Calculated properties

Within GGA-PBEsol, T′-La2PdO4 is found to have an electronic density of states near the Fermi level (within about 0.2 eV) of 0.274 states/eV per atom.
Within GGA-PBEsol, tetragonal TaRu (-1% (110) biaxial strain) is found to have an electronic density of states near the Fermi level (within about 0.2 eV) of 0.972 states/eV per atom, a ⟨vF⟩ of 4.967 10⁵ m/s, an energy difference ΔE with respect to the unstrained lattice of 2.957 meV per atom and an average in-plane stress (tensile positive) of -3.110 GPa.
Within GGA-PBEsol, L11 CuPt (R-3m) is found to have an electronic density of states near the Fermi level (within about 0.2 eV) of 0.446 states/eV per atom and a ⟨vF⟩ of 7.115 10⁵ m/s.
B20 MnSi (-1.5% biaxial (001) strain at constant perpendicular cell length) was studied in GGA-PBE, where its electronic density of states near the Fermi level (within about 0.2 eV) equals 0.626 states/eV per atom, its spin polarisation near the Fermi level equals -45.68 %, its highest spin magnetic moment among all atomic sites equals 0.978 Bohr magnetons and its average in-plane stress (tensile positive) equals -8.187 GPa. In the lab, unstrained MnSi (cubic B20, P213) shows an ordered moment of 0.4 μB (for Mn, helimagnetic ordered state).
Within DFT-LDA, TiWGe (P-62m, no. 189) is found to have an electronic density of states near the Fermi level (within about 0.2 eV) of 0.895 states/eV per atom.
TlGaAs2 (P4/mmm) was studied in rev-vdW-DF2 (remark: doubtful: the k-mesh, or the interpolation on it, may be too coarse), where its electronic density of states near the Fermi level (within about 0.2 eV) equals 0.526 states/eV per atom and its ⟨vF⟩ equals 6.700 10⁵ m/s.
Within r²SCAN, AlB4As5 (Fmm2, no. 42) is found to have an electronic density of states near the Fermi level (within about 0.2 eV) of 0.222 states/eV per atom.
ZrOs (Pm-3m) was studied in PW91, where its electronic density of states near the Fermi level (within about 0.2 eV) equals 0.203 states/eV per atom and its ⟨vF⟩ equals 8.995 10⁵ m/s.